Computed values

2H-WSe2 (P63/mmc) with Os on 4.17% of the W sites (6.7×10²⁰ cm⁻³), bulk layered crystal, periodic array of neutral dopants, at the undoped r2SCAN+rVV10 lattice, site symmetry mm2, no spin-orbit coupling; r2SCAN on r2SCAN+rVV10 geometries (remark: not checked against measurements); shift on doping of the lowest level into which the conduction band edge splits: -0.156 eV; spectral weight of the lowest level into which the conduction band edge splits: 24 %; shift on doping of the second-lowest level into which the conduction band edge splits: -0.099 eV; spectral weight of the second-lowest level into which the conduction band edge splits: 19 %; shift on doping of the third-lowest level into which the conduction band edge splits: -0.008 eV; spectral weight of the third-lowest level into which the conduction band edge splits: 29 %
INT2 of the aqueous acid hydrolysis of the Ge–O bond in the Ge(OH)₃–OGe(OH)₃ cluster (GeO₂ model) with H₃O⁺, 1 further explicit water, etchant at 1 mol/L, associative path; at this point: adduct; ωB97M-V/SMD//B3LYP-D4; Ge-O Wiberg bond order (bond to the leaving group): 0.46; intrinsic atomic orbital charge on the central Ge: 1.77 e; intrinsic atomic orbital charge on the leaving O: -0.79 e
α-MoO3 (Pnma), Au on Mo's site; r2SCAN+rVV10 with HSE06 band edges; zero phonon line (electron capture at charge +1): 2.20 eV; relaxation energy (electron capture at charge +1): 0.76 eV; mean phonon energy (electron capture at charge +1): 67 meV; lower bound on the Huang Rhys factor (electron capture at charge +1): 11.5; classical barrier to nonradiative capture (electron capture at charge +1): 0.68 eV; emission width at 300 K (electron capture at charge +1): 0.57 eV
amorphous ternary oxide containing indium and zinc in a mole ratio of 1 to 3, O atom (bonded to 1 In and 3 Zn; 2.97 Å from the defect) at an O vacancy (charge +2; the missing O was bonded to 2 In and 2 Zn; nearest metals Zn at 2.1 Å, Zn at 2.5 Å, In at 2.5 Å, Zn at 2.9 Å and In at 2.9 Å); LAK on r2SCAN geometries (remark: such values missed their lab check; a learned potential made the glass; includes a lasting rearrangement of the glass); quadrupole coupling C_Q of ¹⁷O: -1.79 MHz
Fd-3m Ge_(1−x)Be_x with x = 1.56% (6.8×10²⁰ substitutional Be atoms per cm³), neutral dopants on a regular lattice, r2SCAN cell of the dopant-free crystal, SOC off, L valley used for the CBM; TASK on r2SCAN geometries (remark: the same calculation in HSE06 missed its lab check); rise of the absorption edge: 0.977 eV; optical effective mass of the holes: 0.299 m_e; unscreened plasma energy: 2.51 eV
elemental silicon (Fd3̄m, cubic), substitutional Au on the Si site at a perfect 60° dislocation, Burgers vector 1/2⟨110⟩, line along ⟨110⟩, glide plane (111), core structure: glide set, with a 5/7 ring and its core atoms paired along the line, one defect per 15.4 Å of line; r²SCAN (remark: this method missed its lab check; the clean dislocation would itself be charged); binding energy to the dislocation (positive if they attract, charge 0): 1.59 eV
surface-chlorinated monoclinic HfO₂(1̄11), Cl coverage 2.3 terminal + 6.9 bridging per nm², recoil ejection of O from the surface, 13.65 eV O recoil perpendicular to and away from the surface, site 3.14 Å below the outermost atom, 4 O–Hf surface bonds, cell area 1.31 nm², 0 K, one run; r2SCAN molecular dynamics; force pulling the O back (at 40.7 fs): 0.74 eV/Å; force pulling the O back (at 49.42 fs): 1.36 eV/Å; force pulling the O back (at 57.36 fs): 0.94 eV/Å; force pulling the O back (at 67.59 fs): -0.44 eV/Å; force pulling the O back (at 77.73 fs): 0.03 eV/Å; force pulling the O back (at 87.86 fs): 0.15 eV/Å
germanium-I, C_Ge–S_Ge center, global-minimum configuration found for each charge state; r²SCAN; transition level above valence band (+1/0): 0.06 eV; pressure coefficient of the transition level's height above the valence band (+1/0): -3 meV/GPa; pressure coefficient of the transition level's depth below the conduction band (+1/0): 49 meV/GPa
amorphous In-Ga-Zn oxide (In:Ga:Zn = 10:1:1), In atom (bonded to 6 O; 3.70 Å from the defect) at an O vacancy holding one H (charge -1; as H on metal; the missing O was bonded to 3 In and 1 Zn; nearest metals In at 2.1 Å, In at 2.1 Å, Zn at 2.2 Å, In at 2.6 Å and Zn at 3.7 Å); LAK on r2SCAN geometries (remark: such values missed their lab check, which had only other elements; a learned potential made the glass; it may ionize in a larger cell; metals trap two of the electrons, and in HSE06 such forms are almost never as stable as charge +1); quadrupole coupling C_Q of ¹¹⁵In: -99 MHz
gaseous [LiCl]2, name: lithium chloride dimer; binary-encounter-Bethe (BEB) theory on G0W0 levels//ωB97X-D3(BJ) (remark: not checked against measurements); total electron-impact ionization cross section at 100 eV: 9.91 Å²; total electron-impact ionization cross section at 200 eV: 7.42 Å²; total electron-impact ionization cross section at 500 eV: 4.17 Å²; total electron-impact ionization cross section at 1000 eV: 2.48 Å²
substitutional Zn on the Al site at the Σ5 (310)[001] symmetric tilt grain boundary in L1₂-ordered Al₃Sc, solute swapped for an Al atom 1.9 Å from the plane of the boundary, one per 1.06 nm² of boundary area; r²SCAN (remark: not checked against measurements); segregation energy from a substitutional site in bulk Al3Sc (negative if bound): -0.21 eV
amorphous ternary oxide containing indium and gallium in a mole ratio of 3 to 1, O atom (bonded to 4 In at 2.08 to 2.36 Å), defect-free quenched configuration #6; LAK on r2SCAN geometries (remark: such values missed their lab check; a learned potential made the glass); quadrupole coupling C_Q of ¹⁷O: 1.41 MHz